First-principles data

YAlN2 (P3m1), +2% biaxial strain in the (0001) plane, other dimensions held
functional: GGA-PBEsol
remark: doubtful
hole mass (harmonic mean over directions): 2.922 m_e